Calculated properties

## H atom in an interstitial position near the boundary between orthorhombic Hf0.5Zr0.5O2(100) and amorphous SiO2, orthorhombic Hf0.5Zr0.5O2, 6.2 Å from interface 2, O CN = 1 at q = +1, Hf CN = 1 and Zr CN = 1 at q = -1
TASK results
remark: one site in one model; shallow levels aren't counted; its depth differs with its charge
q_stable at EF = E_VBM of orthorhombic Hf0.5Zr0.5O2: 1 e
preferred charge state with EF at the bottom of the conduction band of orthorhombic Hf0.5Zr0.5O2: -1 e

## O-vacancy defect near the Hf0.5Zr0.5O2(100) (orthorhombic)/Al2O3 (amorphous) interface, 0.0 Å into the a-Al2O3 from interface 1
TASK results
remark: one site in one model; shallow levels aren't counted; a lower structure may be missing
q_stable at EF = E_VBM of orthorhombic Hf0.5Zr0.5O2: 2 e
preferred charge state with EF at the bottom of the conduction band of orthorhombic Hf0.5Zr0.5O2: -1 e